Simulation summary

With LAK on r2SCAN geometries, we obtain for an O vacancy (charge +1; the missing O was bonded to 4 In; nearest metals In at 2.2 Å, In at 2.3 Å, In at 2.4 Å, In at 2.5 Å and In at 3.2 Å) in amorphous indium gallium zinc oxide with an atomic ratio of In:Ga:Zn = 4:2:3 (remark: not checked against measurements; a learned potential made the glass; it may ionize in a larger cell; this form is never the stable one in HSE06) a standard deviation of the full EPR spectrum due to In, Ga and H hyperfine splittings of 144.0 mT, a standard deviation σ of the entire In, Ga and H hyperfine pattern in ESR after removing the nucleus with the largest contribution of 79.8 mT and a spin delocalization (participation ratio, fraction of the ~170-atom cell) of 0.156.